| formula | space group | case | functional | result |
|---|---|---|---|---|
| Ti$_{3}$VS$_{6}$Se$_{2}$ | P3m1, #156 | - | r2SCAN meta-GGA | DOS within ~0.4 eV of E$_{F}$ 0.402 states/eV per atom; spin polarization near the Fermi level 5.47 %; highest spin magnetic moment among all atomic sites 1.032 μ_B |
| NbTa$_{5}$Mo$_{6}$ | Immm, #71 | +5.4% shear strain between [001] and [010] | DFT (PBEsol) | DOS within ~0.4 eV of E$_{F}$ 0.701 states/eV per atom; strain energy per atom 10.68 meV per atom; shearing stress 3.978 GPa |
| Sn$_{2}$Ta$_{2}$SSe$_{7}$ | P3m1, #156 | +1.6% biaxial strain in the (0001) plane | LAK | DOS within ~0.4 eV of E$_{F}$ 0.349 states/eV per atom |
| TiRh$_{4}$Zn$_{2}$Ge | I4mm, #107 | - | vdW-DF-cx | DOS within ~0.4 eV of E$_{F}$ 0.345 states/eV per atom |
| Sc$_{3}$CoRh$_{2}$Pt$_{6}$ | C2/m, #12 | -2.4% biaxial strain in the (001) plane | HSE06 hybrid DFT | DOS within ~0.4 eV of E$_{F}$ 0.402 states/eV per atom; spin polarization near the Fermi level 3.04 %; highest spin magnetic moment among all atomic sites 2.464 μ_B; strain energy per atom 25.26 meV per atom; average in-plane stress (tensile positive) -11.76 GPa |
| Ag$_{2}$CuAu$_{9}$ | C2/m, #12 | +1.5% biaxial strain in the (100) plane | HSE06 hybrid DFT | DOS within ~0.4 eV of E$_{F}$ 0.218 states/eV per atom; strain energy per atom 4.257 meV per atom; average in-plane stress (tensile positive) 2.458 GPa |
| BaAg$_{2}$IrF$_{8}$ | P2/m, #10 | - | optPBE-vdW | DOS within ~0.4 eV of E$_{F}$ 0.505 states/eV per atom; spin polarization near the Fermi level -33.44 %; highest spin magnetic moment among all atomic sites 0.581 μ_B |
| Sr$_{3}$Ta$_{2}$TiO$_{9}$ | P$\bar{3}$m1, #164 | -1.6% uniaxial strain along [11-20] | r²SCAN+D3(BJ) | DOS within ~0.4 eV of E$_{F}$ 0.224 states/eV per atom; strain energy per atom 2.459 meV per atom; applied uniaxial stress (σ > 0 for tension) -3.920 GPa |
| Rh$_{6}$PdCu | C2/m, #12 | - | r²SCAN+SOC | DOS within ~0.4 eV of E$_{F}$ 1.291 states/eV per atom |
| Mn$_{3}$Zn$_{11}$ | Immm, #71 | - | optPBE-vdW | DOS within ~0.4 eV of E$_{F}$ 0.516 states/eV per atom; spin polarization near the Fermi level -29.29 %; highest spin magnetic moment among all atomic sites 3.173 μ_B |
| In$_{7}$GaN$_{5}$Sb$_{3}$ | R3m, #160 | - | r2SCAN meta-GGA | DOS within ~0.4 eV of E$_{F}$ 0.203 states/eV per atom |
| Ta$_{2}$MnPt$_{9}$ | P4/mmm, #123 | - | HSE06 hybrid DFT | DOS within ~0.4 eV of E$_{F}$ 0.186 states/eV per atom; spin polarization near the Fermi level 1.42 %; highest spin magnetic moment among all atomic sites 4.535 μ_B |